2H-WS2 (P63/mmc), interstitial H, 2H polytype, at the measured lattice, charge -1, Cs symmetry / RPBE / bond length H-S (at the defect) 1.511 Å